Computed values

[DFT (r2SCAN)] Na13Ca2U2P3 in R-3m: net magnetic moment μ = 0.0 Bohr magnetons per atom
[DFT (r2SCAN)] SrGaGe2 in P-3m1: net magnetic moment μ = 0.0 Bohr magnetons per atom
[DFT (r2SCAN)] cubic perovskite LaScO3 in Pm-3m: net magnetic moment μ = 0.0 Bohr magnetons per atom
[r²SCAN+rVV10] Li3Mn2ZnP3 in Imm2: net magnetic moment μ = 0.0 Bohr magnetons per atom